Calculated properties

We ran DFT (r2SCAN) on manganese cobalt germanide (MnCo3Ge2) (Pmma, orthorhombic) and found that its net magnetic moment is 0.51 μB per atom.
When ScZr2Si2 (P4/mbm) is calculated with r2SCAN+rVV10 (remark: the magnetic order is undecided), the net magnetic moment is 0.16 μB per atom.